Calculated properties

Task: estimate the r2SCAN+U result for ULi7O6 (R3, #146).
Answer: rms displacement along one axis at 0 K (Li) 0.082 Å, rms displacement along one axis at 0 K (U) 0.026 Å and rms displacement along one axis at 0 K (O) 0.058 Å